Computed values

Task: estimate the r2SCAN+rVV10 result for K2OsCOBr5 (Pnma).
Answer: site-averaged Os spin moment (incl. induced contributions) 1 Bohr magnetons

Task: estimate the r2SCAN result for HfTi3C2As2 (P3m1).
Answer: stiffness coefficient c11 240 GPa, stiffness coefficient c12 129 GPa, stiffness coefficient c13 141 GPa, stiffness coefficient c33 308 GPa, stiffness coefficient c44 154 GPa and stiffness coefficient c14 -6.4 GPa

Q: What does r2SCAN give for Ca8MgN4 (I4/m)?
A: The closest Ca–N contact distance is 2.41 angstrom and the distance between nearest magnesium atoms is 3.60 angstrom.

Task: estimate the r2SCAN result for Ti5TaSn2 (I4/mmm).
Answer: tantalum site moment -0.15 Bohr magnetons

Task: estimate the r2SCAN result for Ti5FeIr6 (Immm).
Answer: formation energy -0.9 eV per atom

Q: What does HSE06 give for Re3Se4Br (P21/c)?
A: The calculated direct band gap is 2.26 eV, the calculated E_gap with SO coupling is 1.97 eV and the calculated smallest same-k valence-to-conduction gap with SOC is 2.06 eV.

Q: What does r2SCAN give for Zn2Ga5 (R-3m)?
A: The unscreened intraband plasma energy is 9.15 eV, the lowest plasmon energy is 13.34 eV, the LSPR quality factor −ε′/ε″ (λ = 633 nm) is 2.0, the opaque-surface solar absorptance α_sol is 13 %, the light transmittance τ_v of a 10 nm layer is 14 % and the energy width ΔE of the hyperbolic window is 0.00 eV.

Q: What does r2SCAN+rVV10 give for Th2H2TeS2 (R-3m)?
A: The Bader partial charge averaged over Th sites is 2.25 e, the Bader partial charge averaged over H sites is -0.60 e, the Bader partial charge averaged over Te sites is -1.05 e and the Bader partial charge averaged over S sites is -1.12 e.

Q: What does r2SCAN give for V2MoRu (P4/mmm)?
A: The main component V_zz of the EFG tensor at V is 0.86 ×10²¹ V/m², the V-site field-gradient asymmetry parameter is 0.73, the V quadrupolar coupling constant C_Q (absolute value) is 1.08 MHz, the highest-frequency V NQR line is 0.219 MHz, the main component V_zz of the EFG tensor at Mo is -5.17 ×10²¹ V/m² and the Mo-site field-gradient asymmetry parameter is 0.00.

Q: What does r2SCAN+U give for CaNiH3BP2O10 (C2/c)?
A: The main component V_zz of the EFG tensor at Ca is -0.92 ×10²¹ V/m², the Ca-site field-gradient asymmetry parameter is 0.41, the Ca quadrupolar coupling constant C_Q (absolute value) is 0.911 MHz, the highest-frequency Ca NQR line is 0.192 MHz, the main component V_zz of the EFG tensor at Ni is 1.01 ×10²¹ V/m² and the Ni-site field-gradient asymmetry parameter is 0.45.

Q: What does r2SCAN+U give for Cs2WBrF6 (C2/m)?
A: The formation energy is -2.8 eV per atom.

Task: estimate the r2SCAN+rVV10 shifted to the HSE06 gap result for C27H20Br2O3 (P1).
Answer: long-wavelength index of refraction 1.78, electronic dielectric constant 3.18, RI at 589 nm 1.83, Δn(λ → ∞) 0.183, birefringence at a wavelength of 589 nm 0.207 and V-number 22